According to MACE-MPA-0 (machine-learned potential), monoclinic ordered SrSi₀.₅Ge₀.₅O₃ (P2₁) (remark: without LO-TO splitting) has a highest optical phonon frequency at Γ of 984 cm-1.
At the r2SCAN level, rhombohedral rubidium hexafluoridobromate(V) (R3̄m) shows a volume per atom of 16.5 A^3/atom.
At the SevenNet-l3i5 (machine-learned potential) level, tetragonal ScPdCuGe₂ (I4̄m2) shows a lowest q = 0 optical phonon frequency ν_opt (minus sign if imaginary) of 66.20 cm-1.
According to HISS, triclinic Ge₄S₇O (P1) has a volume per atom of 23.0 A^3/atom.